{"formula": "amorphous Hf-Si-Y-O-N (cation ratio Hf:Si:Y = 38:32:30, N/(N+O) = 0.24)", "xc": "r²SCAN", "remark": "a learned potential made the glass", "static dielectric constant": 15.099}
{"formula": "amorphous hafnium silicon oxide (Si/(Hf+Si) = 0.25)", "xc": "r²SCAN", "remark": "a learned potential made the glass", "static dielectric constant": 13.772}
{"formula": "amorphous Ti0.65Pb0.19Nb0.16Ox", "xc": "r²SCAN", "remark": "a learned potential made the glass", "static dielectric constant": 32.842}
{"formula": "amorphous Ta82Ti18 oxide", "xc": "r²SCAN", "remark": "a learned potential made the glass", "static dielectric constant": 19.647}
{"formula": "amorphous Ge–As–Te (25 at.% Ge, 15 at.% As and 60 at.% Te)", "xc": "r²SCAN", "remark": "a learned potential made the glass", "static dielectric constant": 22.484}
{"formula": "amorphous Al-Y-B-O-N (cation ratio Al:Y:B = 74:16:10, N/(N+O) = 0.49)", "xc": "r²SCAN", "remark": "a learned potential made the glass", "static dielectric constant": 10.846}
{"formula": "amorphous Sn0.38Zn0.34Ga0.28Ox", "xc": "r²SCAN", "remark": "a learned potential made the glass", "static dielectric constant": 13.812}
{"formula": "amorphous Ge–Te–Se (30 at.% Ge, 57 at.% Te and 13 at.% Se)", "xc": "r²SCAN", "remark": "a learned potential made the glass", "static dielectric constant": 22.546}
{"formula": "amorphous Al64Si29Mg7 oxide", "xc": "r²SCAN", "remark": "a learned potential made the glass", "static dielectric constant": 7.644}
{"formula": "amorphous Al-Sc-O-N (cation ratio Al:Sc = 59:41, N/(N+O) = 0.08)", "xc": "r²SCAN", "remark": "a learned potential made the glass", "static dielectric constant": 14.573}
{"formula": "amorphous Al0.31Ti0.24B0.23Si0.22Ox", "xc": "r²SCAN", "remark": "a learned potential made the glass", "static dielectric constant": 7.127}
{"formula": "amorphous In0.46Sn0.27Ga0.14Zn0.13Ox", "xc": "r²SCAN", "remark": "a learned potential made the glass", "static dielectric constant": 14.842}